Calculated properties

1. intermetallic Zr2Ta4Al7 (space group R-3m, No. 166): r²SCAN average energy of a set of vacancies 1.72 eV
2. MnCo5Al2 (space group P4/mmm): r²SCAN average energy of a set of vacancies 1.57 eV
3. intermetallic TiPt12In3 (space group Im-3m, No. 229): r²SCAN average energy of a set of vacancies 1.27 eV
4. intermetallic FeIr3 (space group Pm-3m, No. 221): r²SCAN average energy of a set of vacancies 1.92 eV
5. intermetallic NiPtAl2 (space group P4/mmm, No. 123): r²SCAN average energy of a set of vacancies 0.71 eV
6. iron cobalt germanide Fe3Co3Ge2 (space group Pmmm, No. 47): r²SCAN average energy of a set of vacancies 0.65 eV
7. intermetallic La2Zn12Al5 (space group R-3m, No. 166): r²SCAN average energy of a set of vacancies 0.35 eV
8. YIr2Si2 (space group I4/mmm): r²SCAN average energy of a set of vacancies 1.96 eV
9. intermetallic GdMnAl4 (space group Pmma, No. 51): r²SCAN average energy of a set of vacancies 0.98 eV
10. intermetallic W3Cr5 (space group Amm2, No. 38): r²SCAN average energy of a set of vacancies 3.02 eV
11. lanthanum gold silicide LaAu2Si2 (space group I4/mmm, No. 139): r²SCAN average energy of a set of vacancies 1.14 eV
12. intermetallic Fe5GaAl2 (space group I4/mmm, No. 139): r²SCAN average energy of a set of vacancies 1.44 eV